Simulation summary

When an O atom (bonded to 1 In and 3 Zn; 3.30 Å from the defect) at an O vacancy (charge 0; the missing O was bonded to 1 Ga and 3 Zn; nearest metals Ga at 1.6 Å, Zn at 1.8 Å, Zn at 1.8 Å, Zn at 3.1 Å and Ga at 3.4 Å) in InGaZnO4 quenched into the amorphous state at 3 K ps⁻¹ is calculated with LAK on r²SCAN geometries (remark: such values missed their lab check; a learned potential made the glass), the ¹⁷O NMR quadrupolar coupling parameter C_Q is 2.10 MHz.